monoclinic As2Se3 [P21/c], interstitial O; r2SCAN+rVV10; distance from the O atom to its nearest neighbour, Se (charge 0): 1.81 Å; distance from the O atom to its nearest neighbour, As (charge -2): 1.78 Å
zinc-blende ZnSe [F-43m], O in an interstitial position (O(i)); r²SCAN; distance from the O atom to its nearest neighbour, Se (charge 0): 1.80 Å